Simulation summary

| crystal | space group | functional | result |
|---|---|---|---|
| Cr23C6 | Fm-3m | BEEF-vdW | net magnetic moment μ 0.00 μB per atom |
| CsOs2O6 | Fd-3m | MS2 | E_f -1.19 eV per atom |